{"formula": "a-SiBCN containing 8 at.% H (Si₂₈B₂₄N₅₄C₈H₁₀ cell)", "case": "one HF molecule, at the minimum-energy site of one simulation cell, centre 1.91 Å from the closest atom of the guest-free glass, closest contact H···N = 1.51 Å", "xc": "r2SCAN+rVV10", "remark": "not checked against measurements; the glass is a bond-switching model; for the intact gas, which may also react with the glass", "E(host + dissolved gas) − E(host) − E(free gas) [eV]": -0.78, "zero-point energy (ZPE) contribution to the energy of solution [eV]": 0.05}
{"formula": "cubic Fe", "sg": "#229", "case": "nitrogen interstitial (Nᵢ), ferromagnetic, lowest-energy site, N coordinated by 6 Fe, referenced to NH₃ with H₂ released", "xc": "PBEsol on rescaled RPBE geometries", "remark": "the same calculation in RPBE missed its lab check on heats of solution", "dissolution energy neglecting zero-point vibrations [eV]": 1.21, "ZPE-corrected solution energy (ZPE from RPBE) [eV]": 0.79}
{"formula": "trigonal NTa₂", "sg": "#162", "case": "F at a vacancy trap on the Ta sublattice, F neighboring 3 Ta and 3 N, vacancy creation included, reference states: F₂(g) for added F, elemental tantalum for removed Ta", "xc": "r2SCAN+rVV10 on rescaled r2SCAN geometries", "remark": "not checked against measurements", "dissolution energy neglecting zero-point vibrations [eV]": -0.43, "heat of solution with the ZPE correction calculated in r2SCAN [eV]": -0.39}
{"formula": "Mo2C", "sg": "Pbcn", "case": "Co on Mo's site, rich limits set by the pure elements or spontaneous vacancies, ignoring other compounds", "xc": "optB86b-vdW on r2SCAN geometries", "remark": "not checked against measurements", "Co impurity formation energy in the Mo-rich limit, referenced to bulk Co [eV]": 1.11, "Co impurity formation energy in the C-rich limit, referenced to bulk Co [eV]": 0.83}